[DFT (r2SCAN)] La2Ir4RhGe3 [P-4m2], neutral vacancy on the lanthanum sublattice (V_La), 30-atom host supercell: density of states within about 0.4 eV of the Fermi level = 0.557 states/eV per atom
[DFT (r2SCAN)] PtAuAg2 [R-3m]: lattice constant a = 2.838 Å, lattice constant c = 28.69 Å, density = 15.13 g/cm³, mean distance to the nearest neighbour = 2.838 Å, mean distance from Ag to its 12 nearest neighbours = 2.868 Å